DFT results

SiClOCH$_3$ adsorbed on the Si-terminated TaSi$_2$(10$\bar{1}$2) surface by rev-vdW-DF2 -> closest O(ads)–Si(surf) contact 1.83 angstrom, closest Si(ads)–Ta(surf) contact 2.52 angstrom, shortest Si(adsorbate)–Si(surface) bond length 2.74 angstrom, maximum C–H bond distance in the adsorbate 1.10 angstrom, C-O bond length of the adsorbed species 1.46 angstrom, O-Si bond length of the adsorbed species 1.88 angstrom
amorphous InGaZnO4 of low density (5.53 g/cm³), Zn atom (bonded to 3 O and 1 H; to 4 O without the defect; 1.77 Å from the defect) at an O vacancy holding one H (charge +1; as H on metal; the missing O was bonded to 2 In, 1 Ga and 1 Zn; nearest metals Ga at 1.7 Å, Zn at 2.0 Å, In at 2.6 Å, In at 2.9 Å and Ga at 3.2 Å) by HSE06 on r2SCAN geometries (remark: such values missed their lab check; a learned potential made the glass) -> zinc-67 quadrupolar coupling C_Q -25.4 MHz
PtAl (P213) by RPBE + defect scattering theory (remark: not checked against measurements; only the initial slope, as a whole at.% may add far less; may not be converged with the cell's size; spin-orbit coupling would change it) -> off-stoichiometry residual resistivity coefficient per at.% Pt excess, for Pt atoms occupying Al sites at low defect concentration 68.2 μΩ cm
layered hexagonal (held flat) GaN with Zn on 16.7% of the cation sites and Ta on 8.33% of the cation sites, stress-free, one quasi-random Ga36Zn8Ta4N48 cell by GGA-PBEsol (remark: not checked against measurements) -> energy above the wurtzite phase 352.1 meV per formula unit
the reaction Ir(Cp)* → Ir* + (Cp)* on Ir(111) by r2SCAN+rVV10//rev-vdW-DF2 (remark: the same calculation in rev-vdW-DF2 missed its lab check; DFT didn't follow the whole path) -> transition-state energy relative to the adsorbed reactant 1.19 eV
pristine CoSi$_2$(111) terminated by a complete Si–Co–Si triple layer, C atom (bonded to 3 H and N; C-N 1.45 Å; one of 2 alike) of intact adsorbed Ta(NMe2)5, areal coverage of 0.91 per square nanometer by r2SCAN on r2SCAN+rVV10 geometries (remark: at best metastable, as a reacted form is lower) -> ground-state partial charge on C from Bader analysis 0.40 e
bare Ru(0001), C atom (bonded to H, 2 C and Ru, and to Ru of the surface; one of 2 alike) of intact adsorbed (benzene)(1,3-cyclohexadiene)ruthenium, coverage 0.99 per nm² by r2SCAN ΔSCF on r2SCAN+rVV10 geometries (remark: not checked against measurements; partly dissociated, with a bond stretched by over 18%; at best metastable, as a reacted form is lower) -> core-level C 1s binding-energy shift (relative to C bonded to H, 2 C and Ru in gaseous Ru(C6H6)(chd), 1.41, 1.42 and 2.21 Å from its heavy neighbours, after adding the adsorbate-free surface's work function) -1.05 eV, initial-state part of the C 1s shift (relative to C bonded to H, 2 C and Ru in gaseous Ru(C6H6)(chd), 1.41, 1.42 and 2.21 Å from its heavy neighbours, after adding the adsorbate-free surface's work function) 1.45 eV, final-state (screening) part of the C 1s shift (relative to C bonded to H, 2 C and Ru in gaseous Ru(C6H6)(chd), 1.41, 1.42 and 2.21 Å from its heavy neighbours, after adding the adsorbate-free surface's work function) -2.50 eV
F⁺ fragment ion production via e⁻ + SiFClI → SiClI + F⁺ + 2e⁻ in the gas phase by B2GP-PLYP-D3(BJ)//ωB97X-D3(BJ) (remark: not checked against measurements) -> reaction threshold energy from thermochemistry at 0 K 22.06 eV
In-Ga-Zn oxide (amorphous, 1:3:2 metal atomic ratio), O atom (bonded to 3 Ga at 1.86 to 1.89 Å), pristine, quenched model 1 by HSE06 on r2SCAN geometries (remark: such values missed their lab check; a learned potential made the glass) -> C_Q(¹⁷O) 5.79 MHz
amorphous In-Ga-Zn oxide (In:Ga:Zn = 3:1:1), O atom (bonded to 3 In and 1 Zn at 2.11 to 2.24 Å), defect-free, quenched sample 4 by r2SCAN with semicore states (remark: such values missed their lab check; a learned potential made the glass) -> C_Q(¹⁷O) -2.94 MHz
amorphous RuO$_2$ film on Ru(0001) bearing 3.8 OH/nm² (model of the native oxide on Ru), reaction O-H* + Ru(tmm)(CO)3 → O-Ru(CO)3(tmm·H)* (Ru(tmm)(CO)3 = tricarbonyl(trimethylenemethane)ruthenium) at a full inhibitor layer of bis(dimethylamino)dimethylsilane (bound by SiMe2(NMe2)2 + H* → SiC4H12N* + C2H7N; 1.9 per nm²), less one molecule per cell,, 1.57 nm² slab cell, gas phase at 10 Pa by transition-state theory on optB88-vdW//r2SCAN+rVV10 (remark: not checked against measurements; from a constrained structure, not a true saddle; its electronic state is in doubt; one patch of a glass that a learned potential made; other bonds change too; the true top may be higher; with estimated vibrations) -> lg(k$_{rev}$/s⁻¹), T = 250 °C 3.9
4H-SiC, silicon vacancy paired with gallium at the silicon position, in the most stable geometry along its diffusion pathway by GGA-PBEsol (remark: a rival form or path lies close; the pair may not be bound; not checked against measurements) -> V$_{rel}$ (q = -1, E$_F$ = VBM) -5.5 Å^3, relaxation volume (charge state -1, electron reservoir at the CBM) -5.7 Å^3